Cd4Zn3Se2Te5 (No. 160), neutral V_Cd defect (next to 4 Te), 42-atom cell, from the pure elements | PBEsol | formation energy: 1.9 eV